First-principles data

## BaMgGa [P4/nmm]
MACE-MPA-0 (machine-learned potential) results
remark: without LO-TO splitting
top optical phonon: 202 cm⁻¹

## RbMg4P2As [P4/mmm]
HSE06 hybrid DFT results
remark: without LO-TO splitting
top optical phonon: 355 cm⁻¹

## Ge4Sn2S4TeSe [Cm]
r2SCAN meta-GGA results
remark: doubtful: it relaxed to a cell whose proportions differ from the given one's by over 8%; without LO-TO splitting
top optical phonon: 266 cm⁻¹

## NbV2RuN4 [P3m1]
PET-MAD-S 1.6 (machine-learned potential) results
remark: without LO-TO splitting
top optical phonon: 653 cm⁻¹

## SrCuSeF [P4/nmm], under uniaxial strain of +2% in the [110] direction, other dimensions fixed
r2SCAN meta-GGA results
remark: without LO-TO splitting
top optical phonon: 301 cm⁻¹

## CsO3 [P2_1], in the unit cell of RbO3
GGA-PBEsol results
remark: without LO-TO splitting
top optical phonon: 1072 cm⁻¹

## P2Te5 [Fdd2]
GGA-PBEsol results
remark: without LO-TO splitting
top optical phonon: 306 cm⁻¹

## GaB2P3 [P3m1], (0001) plane strained biaxially by -0.8%
GGA-PBEsol results
remark: without LO-TO splitting
top optical phonon: 748 cm⁻¹